Relaxed structures from a DFT study of these cases:
- solid Lu(iPr-guan)3; molecular crystal, hypothetical packing copied from the Er analogue
- gaseous Lu(iPr-guan)3; hypothetical packing copied from the Er analogue

They can include metastable forms, forms that only their symmetry keeps from distorting, and reference structures, such as a clean host or a free molecule. Many lattices were held, and may come from another functional.

The crystal (LuC27H60N9), relaxed in rev-vdW-DF2 with the lattice free:
{"group": "P-1", "cell": {"a": 10.475, "b": 11.148, "c": 15.988, "alpha": 91.01, "beta": 95.8, "gamma": 115.42}, "sites": [["C", "2i", 0.0269, 0.128, 0.2013], ["C", "2i", 0.0621, 0.2478, 0.8623], ["C", "2i", 0.0898, 0.8238, 0.0235], ["C", "2i", 0.091, 0.5111, 0.193], ["C", "2i", 0.1261, 0.8989, 0.5016], ["C", "2i", 0.1332, 0.2096, 0.3505], ["C", "2i", 0.1358, 0.3716, 0.6662], ["C", "2i", 0.1658, 0.1891, 0.2615], ["C", "2i", 0.1706, 0.9747, 0.0179], ["C", "2i", 0.1721, 0.753, 0.9883], ["C", "2i", 0.1772, 0.2914, 0.7316], ["C", "2i", 0.1952, 0.6097, 0.4912], ["C", "2i", 0.2051, 0.4105, 0.9829], ["C", "2i", 0.2186, 0.1931, 0.6867], ["C", "2i", 0.2374, 0.5831, 0.2455], ["C", "2i", 0.2556, 0.7361, 0.3628], ["C", "2i", 0.2581, 0.9033, 0.4659], ["C", "2i", 0.3099, 0.2842, 0.913], ["C", "2i", 0.3547, 0.5973, 0.1911], ["C", "2i", 0.365, 0.1426, 0.2301], ["C", "2i", 0.3668, 0.0485, 0.4632], ["C", "2i", 0.3889, 0.94, 0.7052], ["C", "2i", 0.3991, 0.6213, 0.4235], ["C", "2i", 0.446, 0.035, 0.8558], ["C", "2i", 0.4537, 0.9328, 0.7943], ["C", "2i", 0.4665, 0.6709, 0.8451], ["C", "2i", 0.4959, 0.3686, 0.3001], ["H", "2i", 0.0047, 0.4899, 0.2328], ["H", "2i", 0.0134, 0.2089, 0.0163], ["H", "2i", 0.0333, 0.3067, 0.6295], ["H", "2i", 0.0342, 0.8126, 0.7952], ["H", "2i", 0.0395, 0.9744, 0.7828], ["H", "2i", 0.0466, 0.7963, 0.5077], ["H", "2i", 0.0494, 0.1233, 0.1358], ["H", "2i", 0.0645, 0.1131, 0.3735], ["H", "2i", 0.0746, 0.9473, 0.4599], ["H", "2i", 0.0766, 0.2734, 0.3505], ["H", "2i", 0.0782, 0.4158, 0.1635], ["H", "2i", 0.079, 0.5739, 0.1431], ["H", "2i", 0.1044, 0.6347, 0.4824], ["H", "2i", 0.1119, 0.0263, 0.0428], ["H", "2i", 0.1122, 0.4326, 0.978], ["H", "2i", 0.1131, 0.6441, 0.9886], ["H", "2i", 0.1245, 0.4554, 0.6967], ["H", "2i", 0.1258, 0.1209, 0.645], ["H", "2i", 0.1533, 0.4998, 0.4895], ["H", "2i", 0.156, 0.9523, 0.5643], ["H", "2i", 0.1843, 0.999, 0.9519], ["H", "2i", 0.1926, 0.7782, 0.9231], ["H", "2i", 0.217, 0.4119, 0.6225], ["H", "2i", 0.2177, 0.3747, 0.046], ["H", "2i", 0.2303, 0.256, 0.3959], ["H", "2i", 0.2339, 0.2873, 0.2395], ["H", "2i", 0.2401, 0.5192, 0.2971], ["H", "2i", 0.2537, 0.6499, 0.5547], ["H", "2i", 0.2546, 0.1368, 0.7315], ["H", "2i", 0.2707, 0.3623, 0.7739], ["H", "2i", 0.2756, 0.7837, 0.0274], ["H", "2i", 0.2764, 0.0127, 0.0552], ["H", "2i", 0.2769, 0.923, 0.7047], ["H", "2i", 0.2856, 0.2049, 0.864], ["H", "2i", 0.301, 0.5048, 0.9785], ["H", "2i", 0.3044, 0.2448, 0.6474], ["H", "2i", 0.3078, 0.8548, 0.5091], ["H", "2i", 0.3216, 0.1007, 0.4205], ["H", "2i", 0.3337, 0.2487, 0.9743], ["H", "2i", 0.3353, 0.021, 0.8555], ["H", "2i", 0.3444, 0.4988, 0.1693], ["H", "2i", 0.3469, 0.651, 0.1349], ["H", "2i", 0.3497, 0.6343, 0.829], ["H", "2i", 0.3602, 0.5118, 0.4155], ["H", "2i", 0.3872, 0.833, 0.8147], ["H", "2i", 0.3905, 0.6, 0.6766], ["H", "2i", 0.3917, 0.8636, 0.6616], ["H", "2i", 0.3959, 0.0998, 0.5267], ["H", "2i", 0.4071, 0.372, 0.9005], ["H", "2i", 0.4321, 0.3182, 0.3502], ["H", "2i", 0.4495, 0.0387, 0.6814], ["H", "2i", 0.4614, 0.6536, 0.2261], ["H", "2i", 0.4619, 0.6671, 0.3721], ["H", "2i", 0.4642, 0.054, 0.4398], ["H", "2i", 0.4707, 0.6564, 0.4837], ["H", "2i", 0.481, 0.4592, 0.2874], ["H", "2i", 0.4854, 0.5861, 0.8682], ["H", "2i", 0.4863, 0.0258, 0.9207], ["H", "2i", 0.4893, 0.8637, 0.1623], ["H", "2i", 0.4966, 0.2513, 0.1031], ["Lu", "2i", 0.1885, 0.8789, 0.2424], ["N", "2i", 0.0584, 0.2195, 0.7797], ["N", "2i", 0.0668, 0.7921, 0.1107], ["N", "2i", 0.1895, 0.3154, 0.9153], ["N", "2i", 0.2209, 0.8353, 0.3819], ["N", "2i", 0.2386, 0.1027, 0.2598], ["N", "2i", 0.2594, 0.714, 0.2801], ["N", "2i", 0.2841, 0.6603, 0.4245], ["N", "2i", 0.3978, 0.0447, 0.2046], ["N", "2i", 0.4548, 0.278, 0.2257]]}

A free molecule (27 C, 60 H, 1 Lu and 9 N atoms), relaxed in rev-vdW-DF2:
97
pbc="F F F"
H -2.07 -1.611 -3.916
H -2.615 -0.407 -5.125
H -3.813 -1.3 -4.144
H -3.569 1.968 -2.369
H -4.776 0.874 -3.113
H -3.621 1.77 -4.142
H 2.137 3.553 2.242
H 2.769 4.903 1.249
H 3.898 3.755 2.027
H 3.722 2.489 -1.474
H 3.826 4.211 -1.013
H 4.91 3.017 -0.241
H -2.011 -2.598 3.381
H -0.948 -3.268 4.658
H -1.662 -4.348 3.425
H 0.66 -5.12 2.573
H 1.373 -4.088 3.847
H 1.791 -3.802 2.135
H 0.428 2.221 -3.265
H 1.551 1.467 -4.429
H 1.758 1.192 -2.668
H 0.262 -2.038 -4.058
H 1.696 -1.361 -3.249
H 1.382 -0.98 -4.963
H -3.941 2.271 -0.043
H -3.334 1.465 1.424
H -5.021 1.21 0.906
H -3.412 -2.033 -0.061
H -4.647 -1.271 0.978
H -2.908 -1.12 1.386
H 2.813 -1.649 1
H 4.558 -1.336 1.269
H 3.329 -0.372 2.134
H 4.026 0.22 -2.104
H 5.031 -0.916 -1.16
H 3.339 -1.323 -1.545
H -0.229 3.569 -1.727
H -1.341 4.653 -0.847
H -1.618 2.881 -0.843
H -0.204 3.722 2.606
H -1.637 3.079 1.769
H -1.25 4.816 1.656
H -1.89 -3.435 -0.635
H -0.956 -4.508 -1.713
H -0.822 -2.727 -1.876
H 1.761 -3.087 -1.63
H 2.399 -3.861 -0.16
H 1.509 -4.832 -1.367
H 1.774 0.049 3.554
H 0.835 0.995 4.742
H 0.777 1.422 3.001
H -2.542 -0.314 3.759
H -1.825 1.228 3.232
H -1.651 0.702 4.927
H -0.662 0.295 -4.314
H -4.225 0.014 -1.133
H 4.258 0.956 0.297
H 0.819 4.281 0.37
H 0.036 -4.335 0.584
H -0.226 -1.211 4.197
N -2.762 0.175 -3.078
N 2.869 2.959 0.377
N -0.107 -3.134 2.702
N -0.528 -0.157 -2.251
N -2.167 0.328 -0.753
N 2.202 0.707 -0.139
N 0.598 2.181 0.506
N 0.314 -2.238 0.51
N -0.419 -0.82 2.126
C -2.811 -0.828 -4.119
C -3.733 1.242 -3.175
C 2.914 3.84 1.523
C 3.885 3.173 -0.631
C -1.231 -3.341 3.589
C 0.976 -4.086 2.813
C 1.018 1.317 -3.475
C 0.904 -1.146 -3.984
C -3.988 1.341 0.546
C -3.635 -1.151 0.559
C 3.565 -0.864 1.179
C 4.017 -0.5 -1.272
C -0.847 3.668 -0.822
C -0.813 3.805 1.692
C -0.929 -3.556 -1.158
C 1.554 -3.852 -0.866
C 0.827 0.586 3.717
C -1.674 0.352 3.883
C 0.105 0.085 -3.547
C -3.536 0.132 -0.277
C 3.546 0.154 0.03
C 0.019 3.522 0.438
C 0.234 -3.538 -0.156
C -0.367 -0.355 3.512
C -1.827 0.116 -2.036
C 1.898 1.958 0.249
C -0.071 -2.073 1.787
Lu 0 0 0
